Calculated properties

MVS predicts that a 2D slab of rhombohedral cadmium bromide in R-3m, No. 166 (2 layers) (remark: doubtful) has a hole effective mass (harmonic mean over directions) of 1.096 m_0. r²SCAN+D3(BJ)-ATM+SOC gives monoclinic AsIn3P2 in Pm, No. 6 (remark: doubtful: it includes the strain energy of another functional's geometry) a ΔH_f of -0.36 eV/atom. EAM (force field) predicts that the (100) surface of Fe2Pd8Ag in C2/m (13.2 Å film) has a γ_surf of 1.87 J m-2. LDA gives neutral v_Al (site 1 of 5) in trigonal Al5GaN4P2 in P3m1, No. 156 (36-atom cell) (remark: doubtful) a net spin magnetic moment per cell of 0.000 μ_B and a maximum local spin moment of 0.000 μ_B. HSE predicts that O_C in rhombohedral CSnY3 in R-3m, No. 166 (1 in 7) has a substitutional energy of -3.79 eV. r²SCAN gives the (100) surface of Al2BAs3 in I-4m2 (7.5 Å film) an EA of 4.54 eV. optPBE-vdW predicts that the (1 1 0) tetragonal NbPd3Zn2 surface in P4/mmm, No. 123 (8.0 Å film) has a DOS within ~0.2 eV of E_F of 0.596 states/eV per atom. HSE predicts that tetragonal calcium squarate in I41/amd, No. 141 has a theoretical E_gap of 5.54 eV. HSE gives Hf substituting for Y (15-fold site) in Y5As3 in P63/mcm (1 in 20) a DOS within ~0.4 eV of E_F of 0.542 states/eV per atom. OFR2 predicts that monoclinic Ga2Ge3O15Sc4 in Cc, No. 9 (remark: doubtful: it includes the strain energy of another functional's geometry) has a ΔH_f of -2.56 eV/atom. HISS gives the (11-20) trigonal In3Ni2 surface in P-3m1, No. 164 (4.4 Å film) a theoretical E_gap of 0.00 eV. GGA-PBEsol predicts that triclinic P3SbSn2Zn2 in P1, No. 1 (remark: doubtful: the gap is so narrow that the bands may be inverted) has an electron effective mass of 0.04 m_0.